Simulation summary

Calculations on the hafnium niobium silver germanide Hf3NbAg4Ge8 (I4mm) with PBEsol+DMFT yield a largest paramagnetic-state d-shell local moment at long times of 0.070 μ_B, a highest instantaneous on-site magnetic moment of the d electrons of 1.743 μ_B and an effective mass enhancement of 1.016.

Calculations on the Ru-Ir compound Ru4Ir (R-3m) with PBEsol+DMFT yield a largest paramagnetic-state d-shell local moment at long times of 0.127 μ_B and a highest instantaneous on-site magnetic moment of the d electrons of 1.591 μ_B.

Calculations on Cr substituting for V in V2CdCl6 (C2/m) (1 in 6) with PBEsol+DMFT (remark: not the ground state) yield a largest paramagnetic-state d-shell local moment at long times of 3.938 μ_B and a highest instantaneous on-site magnetic moment of the d electrons of 3.982 μ_B.

With PBEsol+DMFT, we obtain for a neutral Fe vacancy (6-fold site) in GdFe5 (P6/mmm) (36-atom cell) a largest paramagnetic-state d-shell local moment at long times of 1.521 μ_B and a highest instantaneous on-site magnetic moment of the d electrons of 2.234 μ_B.

With PBEsol+DMFT, we obtain for cubic CaMn7O12 (remark: not the ground state) a largest paramagnetic-state d-shell local moment at long times of 3.956 μ_B and a highest instantaneous on-site magnetic moment of the d electrons of 4.037 μ_B.

Calculations on a (110) slab of Mn-Fe-Pt-Pd compound MnFe3PtPd (Pmm2) (4.3 Å film) with PBEsol+DMFT yield a largest paramagnetic-state d-shell local moment at long times of 4.043 μ_B and a highest instantaneous on-site magnetic moment of the d electrons of 4.118 μ_B.

With PBEsol+DMFT, we obtain for Au substituting for Zn in Ti2CoZn (P4/mmm) (1 in 8) a largest paramagnetic-state d-shell local moment at long times of 0.574 μ_B and a highest instantaneous on-site magnetic moment of the d electrons of 1.690 μ_B.

With PBEsol+DMFT, we obtain for Fe at the Mn position (Fe_Mn) in Ti2MnIr2CoAl2 (P-4m2) (1 in 4) a largest paramagnetic-state d-shell local moment at long times of 0.566 μ_B and a highest instantaneous on-site magnetic moment of the d electrons of 1.964 μ_B.

With PBEsol+DMFT, we obtain for a neutral C interstitial in HfMn4Ga (F-43m) (24-atom cell) a largest paramagnetic-state d-shell local moment at long times of 1.345 μ_B and a highest instantaneous on-site magnetic moment of the d electrons of 2.395 μ_B.

Calculations on a film, in (101) orientation, of magnesium platinum palladium boride Mg2Pt4Pd2B (about 9 Å thick ({111} on the underlying cubic axes), with Hg for the outermost Mg) with PBEsol+DMFT yield a largest paramagnetic-state d-shell local moment at long times of 0.014 μ_B, a highest instantaneous on-site magnetic moment of the d electrons of 0.661 μ_B and an effective mass enhancement of 1.003.

Calculations on the molybdenum manganese fluoride MoMnF5 (C2/c) with PBEsol+DMFT yield a largest paramagnetic-state d-shell local moment at long times of 4.911 μ_B and a highest instantaneous on-site magnetic moment of the d electrons of 4.920 μ_B.

Calculations on a (110) slab of titanium iron nitride Ti3FeN (Cmcm) (5.7 Å film) with PBEsol+DMFT yield a largest paramagnetic-state d-shell local moment at long times of 0.247 μ_B, a highest instantaneous on-site magnetic moment of the d electrons of 1.789 μ_B and an effective mass enhancement of 1.280.

Calculations on Pt substituting for Ge in Fe3Ge (Pm-3m) (1 in 8) with PBEsol+DMFT yield a largest paramagnetic-state d-shell local moment at long times of 1.575 μ_B and a highest instantaneous on-site magnetic moment of the d electrons of 2.213 μ_B.

With PBEsol+DMFT, we obtain for a neutral Rh vacancy defect (v_Rh) in calcium rhodium oxide CaRh2O6 (P-31m) (27-atom cell) a largest paramagnetic-state d-shell local moment at long times of 0.631 μ_B and a highest instantaneous on-site magnetic moment of the d electrons of 1.631 μ_B.

Calculations on the cobalt silver palladium antimonide Co3Ag2PdSb6 (R-3) with PBEsol+DMFT yield a largest paramagnetic-state d-shell local moment at long times of 0.222 μ_B, a highest instantaneous on-site magnetic moment of the d electrons of 1.356 μ_B and an effective mass enhancement of 1.297.

Calculations on a two-dimensional crystal of chromic chloride with PBEsol+DMFT yield a largest paramagnetic-state d-shell local moment at long times of 3.030 μ_B and a highest instantaneous on-site magnetic moment of the d electrons of 3.197 μ_B.

With PBEsol+DMFT, we obtain for the (100) surface of SrNi2P2 (I4/mmm) (11.7 Å film) a largest paramagnetic-state d-shell local moment at long times of 0.070 μ_B, a highest instantaneous on-site magnetic moment of the d electrons of 1.005 μ_B and an effective mass enhancement of 1.205.

Calculations on Se at the I position (Se_I) in cesium lithium chromium iodide Cs2LiCrI6 (P-3m1) (1 in 18) with PBEsol+DMFT yield a largest paramagnetic-state d-shell local moment at long times of 3.395 μ_B and a highest instantaneous on-site magnetic moment of the d electrons of 3.573 μ_B.

With PBEsol+DMFT, we obtain for the lithium silver manganese chloride Li2AgMnCl6 (P1) a largest paramagnetic-state d-shell local moment at long times of 4.179 μ_B and a highest instantaneous on-site magnetic moment of the d electrons of 4.263 μ_B.

With PBEsol+DMFT, we obtain for Fe2As2SbP (C2/m) a largest paramagnetic-state d-shell local moment at long times of 0.507 μ_B, a highest instantaneous on-site magnetic moment of the d electrons of 1.712 μ_B and an effective mass enhancement of 1.547.

Calculations on Re at the Mn position (Re_Mn) (next to 4 Co and 4 Mn) in Hg2CuTi-type Mn2CoGa (1 in 16) with PBEsol+DMFT yield a largest paramagnetic-state d-shell local moment at long times of 2.675 μ_B and a highest instantaneous on-site magnetic moment of the d electrons of 3.042 μ_B.

With PBEsol+DMFT, we obtain for Sc3RhGaAl2Sn2 (Amm2) a largest paramagnetic-state d-shell local moment at long times of 0.000 μ_B, a highest instantaneous on-site magnetic moment of the d electrons of 1.163 μ_B and an effective mass enhancement of 1.009.

Calculations on L21 FeCo2Ge with PBEsol+DMFT yield a largest paramagnetic-state d-shell local moment at long times of 2.539 μ_B and a highest instantaneous on-site magnetic moment of the d electrons of 2.736 μ_B.

Calculations on a neutral Cl-on-Cu antisite (Cl_Cu) (4-fold site) in rubidium copper trichloride (I4/mmm) (30-atom cell) with PBEsol+DMFT yield a largest paramagnetic-state d-shell local moment at long times of 0.032 μ_B and a highest instantaneous on-site magnetic moment of the d electrons of 0.520 μ_B.